{"formula": "ordered Al₀.₅In₀.₅P₀.₅Sb₀.₅", "sg": "Pmm2, no. 25", "xc": "DFT (LDA)", "remark": "doubtful: it includes the strain energy of another functional's geometry", "ΔH_mix relative to In₂PSb (P4̄m2) and Al₂PSb (P4̄m2) [meV atom⁻¹]": 6.796}